According to PBE0-D3(BJ)//ωB97X-D3(BJ), the gas-phase dissociative ionization e⁻ + LaCl2(SMe) → LaCl2⁺ + SMe + 2 e⁻ (remark: not checked against measurements) has a thermochemical threshold energy at 0 K of 9.60 eV.

At the r²SCAN + Boltzmann transport with a constant mean free path level, In2 La1 Pd1 in Cmcm (r2SCAN-relaxed structure, a < c < b) (remark: this method missed its lab check; a component's sign depends on the scattering that is assumed) shows an ordinary weak-field Hall coefficient at 295 K (negative if electron-like) (field along a) of 1.88 ×10⁻¹⁰ m³/C, an ordinary weak-field Hall coefficient at 295 K (negative if electron-like) (field along b) of 3.09 ×10⁻¹⁰ m³/C, an ordinary weak-field Hall coefficient at 295 K (negative if electron-like) (field along c) of -0.246 ×10⁻¹⁰ m³/C and an ordinary weak-field Hall coefficient at 295 K (negative if electron-like) (averaged over directions) of 1.58 ×10⁻¹⁰ m³/C.

At the LAK on r²SCAN geometries level, an O atom (bonded to 1 In, 1 Ga and 1 Zn; 2.44 Å from the defect) at interstitial H (charge -1; as H on metal; nearest metals Ga at 1.7 Å, In at 1.8 Å, Zn at 2.7 Å, In at 3.2 Å and In at 3.3 Å) in amorphous oxide with a metal composition of In:Ga:Zn = 3:1:1 (remark: such values missed their lab check; a learned potential made the glass; usually not the lowest form at this charge) shows a quadrupole coupling C_Q of ¹⁷O of 3.34 MHz.

At the transition-state theory on r²SCAN+rVV10 (no better than guessing on published processes) level, the initial uptake of bis(cyclopentadienyl)dihydridomolybdenum after the inhibitor bis(dimethylamino)dimethylsilane (100 Pa; a layer with a one-molecule gap in each cell wherever it stays) on bare TiN(100) vs. amorphous SiO₂ (4.1 OH nm⁻²) (P_prec = 10 Pa) (remark: this method missed its lab check on sticking probabilities; first steps on ideal surfaces, not a film's selectivity; one patch of a glass that a learned potential made; the slab has a lower form; this approach missed its lab check on selectivity; uptake on SiO2 is rough; uptake on TiN(100) may be too high) shows a log10 of the uptake rate on TiN(100) over that on SiO2 (150 °C) of 27.8, a log10 of the uptake rate on TiN(100) over that on SiO2 (250 °C) of 23.3 and a log10 of the uptake rate on TiN(100) over that on SiO2 (350 °C) of 20.2.